Simulation summary

Zr-Sn compound Zr₃Sn in P6₃/mmc
functional: PBEsol
lowest optical phonon at the zone centre (negative if imaginary): 43.40 cm⁻¹

ordered Ti₀.₅Zr₀.₅WN₂ in Amm2
functional: PET-OMAD-S (machine-learned potential)
volume: 10.3 Å³/atom

sodium cerium selenide NaCeSe₂ in R3̄m
functional: r²SCAN
largest spin moment on one atom: 1.011 μB

zirconium nickel silicide Zr₄NiSi in I422
functional: MACE-MPA-0 (machine-learned potential)
bulk modulus: 113 GPa